Calculated properties

| Compound | Case | Method | Remark | Log10 of the high-pressure rate constant in s⁻¹ (200 °C) | Log10 of the high-pressure rate constant in s⁻¹ (300 °C) | Log10 of the high-pressure rate constant in s⁻¹ (400 °C) |
|---|---|---|---|---|---|---|
| gas-phase reaction Ti(vinyl)(NMe2)3 → TiH(NMe2)3 + C2H2 | - | transition-state theory on ωB97M-V//PBE0-D3(BJ) | not checked against measurements | -9.8 | -5.8 | -2.9 |
| gas-phase reaction In(NHtBu)3 → In(NH2)(NHtBu)2 + Me2C=CH2 | - | transition-state theory on ωB97M(2)//PBE0-D3(BJ) | not checked against measurements | -16.4 | -11.3 | -7.7 |
| the gas-phase reaction B(nPr)Cl2 → BHCl2 + propene | - | transition-state theory on ωB97M(2)//PBE0-D3(BJ) | not checked against measurements | -5.3 | -2.0 | 0.2 |
| the gas-phase reaction GaMe2(OMe) → GaHMe2 + HCHO | - | transition-state theory on ωB97M-V//PBE0-D3(BJ) | not checked against measurements; the saddle lies below the separated products | -3.8 | -0.8 | 1.3 |
| gas-phase reaction SiH3Et → SiH2 + C2H6 | - | transition-state theory on ωB97M(2)//PBE0-D3(BJ) | not checked against measurements | -19.3 | -13.5 | -9.4 |
| the gas-phase reaction InH2(NH2) → InH + NH3 | - | transition-state theory on ωB97M-V//PBE0-D3(BJ) | not checked against measurements | -11.1 | -6.8 | -3.8 |
| gas-phase reaction SiH3(iBu) → SiH2 + isobutane | - | transition-state theory on ωB97M-V//PBE0-D3(BJ) | not checked against measurements | -19.1 | -13.4 | -9.4 |
| gas-phase reaction InEt → InH + C2H4 | - | transition-state theory on CCSD(T)//PBE0-D3(BJ) | not checked against measurements | 1.0 | 3.1 | 4.6 |
| gas-phase reaction MoO(OtBu)4 → MoO(OH)(OtBu)3 + Me2C=CH2 | - | transition-state theory on ωB97M(2)//PBE0-D3(BJ) | not checked against measurements | -7.0 | -3.3 | -0.7 |
| gas-phase reaction Hf(nPr)(OMe)3 → HfH(OMe)3 + propene | - | transition-state theory on ωB97M(2)//PBE0-D3(BJ) | not checked against measurements | -2.9 | -0.1 | 1.9 |
| gas-phase reaction Zr(tBu)(NMe2)3 → ZrH(NMe2)3 + Me2C=CH2 | - | transition-state theory on PBE0-D3(BJ) | not checked against measurements | -1.1 | 1.5 | 3.2 |
| gas-phase reaction TaH(OEt)4 → Ta(OEt)3 + EtOH | - | transition-state theory on ωB97M-V//PBE0-D3(BJ) | not checked against measurements; the saddle lies below the separated products | -12.6 | -8.0 | -4.8 |
| gas-phase reaction Y(OEt)3 → YH(OEt)2 + MeCHO | - | transition-state theory on ωB97M-V//PBE0-D3(BJ) | not checked against measurements; the saddle lies below the separated products | -7.4 | -2.7 | 0.6 |
| the gas-phase reaction ZnH(NEt2) → ZnH2 + EtN=CHMe | - | transition-state theory on r2SCAN-D4//PBE0-D3(BJ) | not checked against measurements | -3.5 | -0.4 | 1.7 |
| the gas-phase reaction Sb(OtBu)3 → Sb(OH)(OtBu)2 + Me2C=CH2 | - | transition-state theory on ωB97M(2)//PBE0-D3(BJ) | not checked against measurements | -11.3 | -6.8 | -3.7 |
| gas-phase reaction Ti(C5Me5)(OtBu)3 → Ti(C5Me5)(OH)(OtBu)2 + Me2C=CH2 | - | transition-state theory on ωB97M-V//PBE0-D3(BJ) | not checked against measurements | -12.3 | -7.8 | -4.6 |
| the gas-phase reaction Ge(NHtBu)4 → Ge(NH2)(NHtBu)3 + Me2C=CH2 | - | transition-state theory on PBE0-D3(BJ) | not checked against measurements | -16.1 | -11.0 | -7.4 |
| the gas-phase reaction Ge(NMe2)4 → GeH(NMe2)3 + MeN=CH2 | - | transition-state theory on ωB97M-V//PBE0-D3(BJ) | not checked against measurements | -20.7 | -14.6 | -10.3 |
| gas-phase reaction ZnH(OiPr) → Zn + iPrOH | - | transition-state theory on PBE0-D3(BJ) | not checked against measurements | -14.4 | -9.5 | -5.9 |
| the gas-phase reaction Hf(tBu)4 → HfH(tBu)3 + Me2C=CH2 | - | transition-state theory on ωB97M(2)//PBE0-D3(BJ) | not checked against measurements | -3.9 | -0.9 | 1.2 |
| gas-phase reaction Si(OEt)4 → SiH(OEt)3 + MeCHO | - | transition-state theory on CCSD(T)//PBE0-D3(BJ) | not checked against measurements | -21.3 | -15.2 | -10.9 |
| gas-phase reaction GeH3(iBu) → GeH4 + Me2C=CH2 | - | transition-state theory on ωB97M(2)//PBE0-D3(BJ) | not checked against measurements | -28.9 | -21.5 | -16.3 |
| the gas-phase reaction SnH3(CF3) → SnH2 + CHF3 | - | transition-state theory on ωB97M(2)//PBE0-D3(BJ) | not checked against measurements | -13.0 | -8.3 | -5.0 |
| the gas-phase reaction CrO2(NMe2)2 → CrO2H(NMe2) + MeN=CH2 | - | transition-state theory on r2SCAN-D4//PBE0-D3(BJ) | not checked against measurements | -10.9 | -6.7 | -3.7 |
| gas-phase reaction MoHCl3(NCMe)2 → MoCl2(NCMe)2 + HCl | NCMe: acetonitrile | transition-state theory on ωB97M(2)//PBE0-D3(BJ) | not checked against measurements; the products need a change of spin | -2.3 | 0.5 | 2.5 |
| gas-phase reaction SiMe3(NHiPr) → SiMe3(NH2) + propene | - | transition-state theory on ωB97M(2)//PBE0-D3(BJ) | not checked against measurements | -19.2 | -13.6 | -9.6 |
| gas-phase reaction SnCl3(NiPr2) → SnHCl3 + iPrN=CMe2 | - | transition-state theory on PBE0-D3(BJ) | not checked against measurements | -9.4 | -5.4 | -2.6 |
| gas-phase reaction CoHCl → Co + HCl | - | transition-state theory on ωB97M(2)//PBE0-D3(BJ) | not checked against measurements | -11.0 | -6.7 | -3.7 |
| the gas-phase reaction AlCl2(OMe) → AlHCl2 + HCHO | - | transition-state theory on r2SCAN-D4//PBE0-D3(BJ) | not checked against measurements; the saddle lies below the separated products | -6.8 | -3.1 | -0.7 |
| gas-phase reaction SnH3(hmds) → SnH2 + SiMe3(NHSiMe3) | hmds: bis(trimethylsilyl)amido | transition-state theory on r2SCAN-D4//PBE0-D3(BJ) | not checked against measurements | -6.5 | -3.1 | -0.6 |
| gas-phase reaction Hf(OMe)3(OEt) → Hf(OH)(OMe)3 + C2H4 | - | transition-state theory on r2SCAN-D4//PBE0-D3(BJ) | not checked against measurements | -14.9 | -9.8 | -6.3 |
| gas-phase reaction MgEt2 → MgHEt + C2H4 | - | transition-state theory on r2SCAN-D4//PBE0-D3(BJ) | not checked against measurements | -0.3 | 2.0 | 3.7 |